{"compound": "tetragonal ordered BeS0.5Se0.5", "space_group": "P-4m2", "system": "Te_S, 1 in 16", "method": "HSE06 hybrid DFT", "calculated max. energy gap near E_F [eV]": 3.281, "calculated HOMO-LUMO gap [eV]": 3.281}
{"compound": "Heusler ScPd2Sn(110) slab", "space_group": "Fm-3m", "system": "9.2 Å film", "method": "r2SCAN+SOC", "WF [eV]": 4.00}
{"compound": "monoclinic Sb6S4Te5", "space_group": "C2/m", "system": "2D sheet, 1 layer", "method": "HISS+SOC", "VBM depth below vacuum [eV]": 5.70}
{"compound": "hexagonal TiVMo2N4(11-20) slab", "space_group": "P-6m2", "system": "7.0 Å film", "method": "DFT (PBEsol)", "WF [eV]": 3.91}
{"compound": "FeNiB", "space_group": "Pmma", "system": "neutral Fe vacancy (11-fold site), 36-atom cell, from the pure elements", "method": "r2SCAN+rVV10", "remark": "doubtful: it includes the strain energy of another functional's geometry", "formation energy E_f [eV]": 1.70}
{"compound": "TaNbAgS4", "system": "neutral Ag_Nb in a sheet, 28-atom cell", "method": "HSE12s+SOC", "remark": "doubtful", "WF [eV]": 5.54}
{"compound": "rhombohedral PbAt2", "space_group": "R-3m", "system": "2D sheet, 3 layers", "method": "rVV10", "VBM depth below vacuum [eV]": 5.77}
{"compound": "monoclinic AlSbSe4", "space_group": "C2/m", "method": "HSE06+D3(BJ)", "DOS near E_F (about ±0.4 eV) [states/eV per atom]": 0.310}
{"compound": "orthorhombic ordered Sb2Se0.5Te2.5(100) slab", "space_group": "Imm2", "system": "8.7 Å film", "method": "SCAN+rVV10", "remark": "doubtful: it includes the strain energy of another functional's geometry", "E_surf [J/m2]": 0.31}
{"compound": "orthorhombic NaMg2AlSe2S2", "space_group": "Fmm2", "method": "vdW-DF2", "remark": "doubtful: it relaxed to a cell whose proportions differ from the given one's by over 8%", "polycrystalline longitudinal sound velocity [km s⁻¹]": 5.024, "aggregate shear-wave velocity V_S [km s⁻¹]": 2.554, "θ_D^el [K]": 288.8}
{"compound": "orthorhombic Ta4RuRh3Ga2Al2", "space_group": "Imm2", "method": "DFT (PBEsol)", "remark": "doubtful: it relaxed to a cell whose proportions differ from the given one's by over 8%", "incompressibility [GPa]": 216}
{"compound": "rhombohedral Na2ScO6I(11-20) slab", "space_group": "R-3", "system": "5.5 Å film", "method": "r2SCAN+D3(BJ)", "E_vac − E_CBM [eV]": 3.88}
{"compound": "orthorhombic NaSrTa2O6", "space_group": "Cmmm", "system": "neutral v_O (site 3 of 3), 30-atom cell", "method": "HSE03+SOC", "remark": "doubtful: a label or description may not fit the structure that was computed", "DOS near E_F (about ±0.4 eV) [states/eV per atom]": 0.192}
{"compound": "Pd8AuIn2", "space_group": "Immm", "system": "(001) surface, 12.0 Å film", "method": "HISS", "WF [eV]": 4.75}
{"compound": "tetragonal TaPt9Ga2", "space_group": "P4/mmm", "system": "neutral v_Pt (site 1 of 4), 24-atom cell, from the pure elements", "method": "r2SCAN+SOC", "remark": "doubtful: it includes the strain energy of another functional's geometry", "formation energy E_f [eV]": 1.79}
{"compound": "rhombohedral Sc4Au2AgGa(11-20) slab", "space_group": "R-3m", "system": "7.1 Å film", "method": "r2SCAN meta-GGA", "E_surf [J/m2]": 1.21}
{"compound": "Mg2Sc3Cu", "space_group": "P4/mmm", "system": "(110) surface, 6.9 Å film", "method": "HSE06 hybrid DFT", "WF [eV]": 3.28}
{"compound": "monoclinic ZrTiTe3(100) slab", "space_group": "P2_1/m", "system": "13.5 Å film", "method": "r2SCAN meta-GGA", "E_surf [J/m2]": 0.66}
{"compound": "monoclinic La2BiO5", "space_group": "C2", "system": "neutral O_i, 32-atom cell, from the pure elements", "method": "HSE06 hybrid DFT", "remark": "doubtful: a reported test of magnetic order or of stability may not show what is said of it", "formation energy E_f [eV]": -0.84}
{"compound": "triclinic In7PAsSb5", "space_group": "P1", "system": "Bi_Sb (site 4 of 5), 1 in 10", "method": "r2SCAN meta-GGA", "lattice parameter a [angstrom]": 4.533, "b-axis lattice constant [angstrom]": 7.857, "lattice parameter c [angstrom]": 13.59, "⟨d_NN⟩ (dopant site, 4-fold coordination) [angstrom]": 2.885, "relative variation of the volume per atom [%]": 0.595}
{"compound": "hexagonal yttrium disilicide", "system": "Li_Si, 1 in 16", "method": "HSE06 hybrid DFT", "substitution energy [eV]": -1.29}
{"compound": "TaMo3S7Se", "space_group": "P3m1", "system": "As substituting for S (site 3 of 7), 1 in 28", "method": "DFT-LDA", "DOS near E_F (about ±0.4 eV) [states/eV per atom]": 0.199}
{"compound": "tetragonal Cd2HgTe3", "space_group": "P-4m2", "system": "neutral v_Cd (site 2 of 3), 24-atom cell", "method": "r2SCAN meta-GGA", "remark": "doubtful", "total spin moment per cell [Bohr magnetons]": 0.296, "largest on-site spin moment [Bohr magnetons]": 0.044}
{"compound": "rhombohedral RuNi2Cu2(11-20) slab", "space_group": "R-3m", "system": "7.7 Å film", "method": "DFT (PBEsol)", "avg. NN distance r_NN [angstrom]": 2.426, "slab thickness between the outermost nuclei [angstrom]": 6.194, "minimum atomic pair distance r_min [angstrom]": 2.406}